{"compound": "MgSnO2", "space_group": "P4mm", "method": "rVV10", "calculated band-gap energy [eV]": 1.75}
{"compound": "Ga3Al5N8", "space_group": "Cm", "system": "ε_biax = -0.5% in the (001) plane", "method": "PBE", "orientationally averaged effective hole mass (harmonic average) [m_e]": 0.642}
{"compound": "SiGeO4", "space_group": "I41md", "system": "under uniaxial strain of +2% in the [001] direction", "method": "HSE06@PBE", "calculated E_g^dir [eV]": 4.778}
{"compound": "CuPt-ordered InGaAs2", "space_group": "R3m", "system": "ε_biax = -1.2% in the (0001) plane", "method": "LDA", "volume per atom [Å^3/atom]": 24.5}
{"compound": "InGaZnO4", "space_group": "R3m", "expt.": "InGaZnO4 (R-3m): band gap 3.5 eV (single crystal)", "method": "revPBE", "calculated E_g^dir [eV]": 1.375}
{"compound": "PdCo5GeSi5", "space_group": "Pmm2", "method": "PBEsol", "calculated density [g/cm^3]": 7.295, "mean distance to the closest neighbouring atom [Å]": 2.334, "lattice constant a [Å]": 2.827, "unit-cell parameter b [Å]": 3.392, "cell parameter along the c axis [Å]": 14.58, "avg. NN distance at the Co site (10 neighbors) [Å]": 2.512}
{"compound": "ZrPtSi", "space_group": "F-43m", "system": "ε_biax = -0.5% in the (001) plane", "method": "PBE", "lowest ω_opt(Γ) (< 0 if imaginary) [cm⁻¹]": 206.6}
{"compound": "Ba3ZnP2O", "space_group": "P4/mmm", "method": "MACE-MPA-0 (machine-learned potential)", "lowest ω_opt(Γ) (< 0 if imaginary) [cm⁻¹]": -128.2}
{"compound": "full-Heusler MnNi2Al", "system": "under uniaxial strain of -3% in the [001] direction", "method": "SevenNet-0 (machine-learned potential)", "volume per atom [Å^3/atom]": 12.1}
{"compound": "Sn2S3Se", "space_group": "Imm2", "system": "+2.4% uniaxial deformation along [100], cell otherwise fixed", "method": "HSE06@PBE", "calculated band-gap energy [eV]": 1.62}
{"compound": "B2 RuAl", "space_group": "Pm-3m", "system": "under uniaxial strain of -1.2% in the [110] direction", "expt.": "unstrained RuAl (CsCl type (B2), Pm-3m): density 7.87 g/cm³ (theoretical density)", "method": "PBE", "calculated density [g/cm^3]": 7.890, "mean distance to the closest neighbouring atom [Å]": 2.585, "shortest Ru–neighbor distance in the first coordination shell [Å]": 2.585, "longest Ru bond length in the first coordination shell [Å]": 2.608, "average lateral strain [%]": 0.328}
{"compound": "RbMg2AsSe", "space_group": "I-4m2", "method": "PBEsol", "orientationally averaged effective hole mass (harmonic average) [m_e]": 0.963}